Crystal, Space group, observed, Theory, Remark, Calculated energy gap [eV]
ScO2 (scandium dioxide), C2/m, -, DD-RSH-CAM, -, 6.7
ordered Cd0.2Zn0.8Se0.8S0.2, Imm2, -, G0W0 with spin-orbit coupling, -, 2.5
Tl4Nb2O7, P-3m1, -, HSE06, -, 3.2
SrSeO4 (strontium selenate), P2_1/c, -, r2SCAN, -, 4.7
In4Sb2S9, P-3c1, -, HSE06, -, 1.5
Sc2SeS2, C2/m, -, HSE06, -, 1.6
YAlS3, Ama2, -, r2SCAN, -, 2.9
YSe2 (yttrium diselenide), Immm, -, HSE06, -, 1.0
Ca2Ni7P4, Pmn2_1, -, r2SCAN, -, 0.0
SnSbTe3, P2_1/m, -, r2SCAN+rVV10, -, 0.0
Tm2CdGe2, P4/mbm, -, r2SCAN, 4f levels left out, 0.0
K2MoO4 (potassium molybdate), C2/m, -, r2SCAN, -, 4.8
LiInGe2Se6, Cc, -, HSEsol, -, 2.3
Ca2Pd2Ge, C2/c, -, r2SCAN, -, 0.0
LaRhTeO6, P-31c, -, DD-RSH-CAM with spin-orbit coupling, -, 5.7
BiScTe3, R3m, -, HSE06+D3, -, 0.7
RuGa2, Fddd, optical gap = 0.85 eV (298 K), HSE06, -, 0.6
YSbO4, P2_1/c, -, DD-r2SCANH with spin-orbit coupling, -, 4.9
Li2Zn3Ti6O16, P2_1, -, HSE06, -, 4.8
Bi3RuO7, C222_1, -, r2SCAN, -, 0.4
La3RhO6, R-3, -, HSE06, -, 3.5
τ-Ti3Co20B6, -, -, r2SCAN, -, 0.0
CdMn4Se8, F-43m, -, r2SCAN, -, 0.0
LuAl(BO3)2, R-3, -, HSE06, -, 7.8